Crystal  Case  Functional  R(Cl-H) in the transition-state geometry, new bond [Å]  R(Si-Cl) in the transition-state geometry, bond broken [Å]  R(Si-H) in the transition-state geometry, bond broken [Å]  Lower bound on the imaginary vibrational wavenumber of the transition state [cm⁻¹]
otherwise hydrogen-covered silicon (001)-(2×1) surface with a germanium top layer  reaction SiHCl* → Si* + HCl(g) (elimination from an adsorbed fragment; the group's Cl leaves with one of its own H atoms) bridging the two atoms of one dimer (Ge and Ge), surface cell area 2.36 nm²  r2SCAN+rVV10  1.47  2.59  1.76  590